Calculated properties

Formula; Case; Theory; Remark; Mo 3d5/2 core-level binding energy relative to EF (calibrated against one experimental peak) [eV]; Mo 3d5/2 binding energy shift relative to the substrate peak [eV]
bare Mo(110); "surface Mo atom (bonded to 10 Mo, and to I of the adsorbate; level with the adsorbate-free surface's top heavy atom; one of 8 alike) beside reacted TiI4 (split into I3Ti (on Mo) and I (on Mo)), coverage 0.89 per nm²"; PBEsol ΔSCF on r2SCAN+rVV10 geometries; "its lab check passed, but had no case like this; other products may be lower"; 227.69; -0.21